Calculations on NaCuBr2 (R-3m) with DFT (LDA) yield a hole mass (harmonic mean over directions) of 1.266 m_e.
With DFT (PBEsol), we obtain for cubic perovskite LaAlO$_3$ (+1% equibiaxial strain in (001), other strain components zero) (remark: doubtful) a hole mass (harmonic mean over directions) of 0.898 m_e.
With DFT (r2SCAN), we obtain for HfGe$_2$SiO$_8$ (C2/m) a hole mass (harmonic mean over directions) of 1.571 m_e.
With DFT (LDA), we obtain for β-Zn2P2O7 (C2/m) a hole mass (harmonic mean over directions) of 1.399 m_e.
With PBE+D3(BJ), we obtain for WSeS (P-3m1) (+2.4% uniaxial strain along [1-100]) a hole mass (harmonic mean over directions) of 0.698 m_e, an energy relative to the unstrained cell of 6.788 meV/atom and a uniaxial stress, positive in tension of 4.868 GPa.
Calculations on Na$_3$NbO$_8$ (I-42m) (+2% equibiaxial strain in (001), other strain components zero) with DFT (PBE) (remark: doubtful) yield a hole mass (harmonic mean over directions) of 6.286 m_e.
With GLLB-SC, we obtain for TiSiC$_2$ (P3m1) (+2.4% equibiaxial strain in (0001), other strain components zero) a hole mass (harmonic mean over directions) of 0.655 m_e.
Calculations on InAlN$_2$ (P-6m2) with DFT (r2SCAN) yield a hole mass (harmonic mean over directions) of 0.601 m_e.